Calculated properties

InGaAlP3 (P3m1) by r2SCAN => volume 22.1 Å³ per atom
In3BP4 (P-4m2) by r2SCAN => density 4.576 g/cm³, mean distance to the nearest neighbour 2.384 Å, lattice constant a 3.871 Å, lattice constant c 11.60 Å, mean distance from the In site to its 4 nearest neighbours 2.507 Å
AgAlSiO4 (I-4) by HSE06 => computed smallest direct gap 4.621 eV
ordered Rb0.5K0.5F (R-3m) by HSE06 => formation energy -2.77 eV per atom